crystal & case & method & remark & quadrupole coupling C_Q of ¹⁷O [MHz] & field-gradient asymmetry η \\
\hline
low-density amorphous structure of InGaZnO$_{4}$ at 5.24 grams per cubic centimetre & O atom (neighbours Ga at 1.83 Å (which has 4 O), In at 1.99 Å (4 O), Zn at 2.04 Å (4 O); 2.85 Å from the defect) at an O vacancy (charge 0; the missing O was bonded to 2 In and 1 Zn; nearest metals In at 1.8 Å, Zn at 2.1 Å, In at 2.5 Å, Ga at 3.1 Å and Ga at 3.6 Å) & r2SCAN meta-GGA & such values missed their lab check; a learned potential made the glass & 5.15 & 0.82 \\